Calculated properties

Crystal; Space group; System; Theory; Result
TiAlAs2; P-4m2; -; SevenNet-l3i5 (machine-learned potential); bulk modulus B 69 GPa
LiBiSeTe; Pmn21; -; GGA-PBEsol; electron effective mass 0.29 m_0
VMnP; P4/nmm; -; PET-OMat-S (machine-learned potential); volume 12 Å³ per atom
Ir2GeSi; P21/m; -; MACE-MPA-0 (machine-learned potential); ΔEf -0.5 eV/atom
RuCuAl4; P4/mmm; -1.5% (110) biaxial strain; SCAN; DOS near EF (about ±0.2 eV) 0.322 states/eV per atom
Mg2HfSiO6; R3; +1.2% axial strain in the [0001] direction; GGA-PBE; calculated energy band gap 4.8 eV
La2Si2O7 (lanthanum disilicate); Fd-3m; -2.4% axial strain in the [001] direction; GGA-PBEsol; "elastic strain energy 4.645 meV/atom; tension-positive uniaxial stress -5.294 GPa"
PbO (lead(II) oxide); -; two-dimensional structure, uniaxial ΔL/L0 = +1.2% along the in-plane direction orthogonal to a shortest lattice vector; PET-OMAD-S (machine-learned potential); "elastic strain energy 0.233 meV/atom; σ2D (uniaxial, tensile positive) 0.190 N/m"